DFT results

At the r²SCAN level, La2WN3 (C2/m) shows a net magnetic moment of 0.00 μB per atom.
According to r²SCAN, NiFeS₄ (No. 14) has a net magnetic moment of 0.00 μB per atom.
At the r²SCAN level, Bi₅Ru₂O₁₂ (No. 12) shows a net magnetic moment of 0.00 μB per atom.
At the r²SCAN+rVV10 level, C15 ScAl₂ shows a net magnetic moment of 0.00 μB per atom.
According to r²SCAN+rVV10, CsLaZnS₃ (No. 63) has a net magnetic moment of 0.00 μB per atom.
According to r²SCAN, Cu3CrTe4 (P-43m) has a net magnetic moment of 0.00 μB per atom.
According to r²SCANh, MgMo₂O₄ (No. 227) has a net magnetic moment of 0.00 μB per atom.
At the r²SCAN level, MgCoNi (No. 38) shows a net magnetic moment of 0.67 μB per atom.